First-principles data

With HSE06 on r2SCAN+rVV10 geometries, we obtain for layered hexagonal (held flat) ZnO with Be on 25% of the cation sites (clamped to the wurtzite phase's (0001) plane at +1% biaxial strain, one quasi-random Zn36Be12O48 cell) (remark: not checked against measurements) a valence band maximum relative to that of the wurtzite film, aligned at the anions of 0.08 eV and a conduction-band minimum (CBM) position vs. that of the WZ film, with energies lined up at the anions of 0.19 eV.